* Ca5P8 in C2/m, #12, La replacing Ca (site 1 of 3), 1-in-10 replacement: PET-OMat-S (machine-learned potential) energy of substitution -0.36 eV
* Bi2Se3O10 in C2/c, #15, Br replacing Se (4-fold site), 1-in-6 replacement: r2SCAN+rVV10 energy of substitution 5.27 eV
* Bi5SbTe9 in P3m1, #156, Zr replacing Bi (site 4 of 5), 1-in-15 replacement: rVV10 (remark: doubtful) energy of substitution -0.93 eV
* TaMo4Se10 in P1, #1, vanadium replacing Mo (site 3 of 4), 1-in-8 replacement: MACE-MPA-0 (machine-learned potential) (remark: doubtful: it includes the strain energy of another functional's geometry) energy of substitution -0.07 eV
* BaZnGa in P63/mmc, Cs substituting for Ba, 1 in 8: vdW-DF2 (remark: doubtful: it includes the strain energy of another functional's geometry) energy of substitution 1.24 eV
* karrooite (MgTi2O5) in Cmcm, W substituting for Mg, 1 in 6: r²SCAN (remark: doubtful) energy of substitution 5.00 eV
* TaWMoCo9 in R3m, #160, Nb replacing Ta, 1-in-4 replacement: GGA-PBEsol energy of substitution 0.23 eV
* chalcopyrite CdSiP2, Ga replacing Si, 1-in-8 replacement: HSE (remark: doubtful: it includes the strain energy of another functional's geometry) energy of substitution 1.01 eV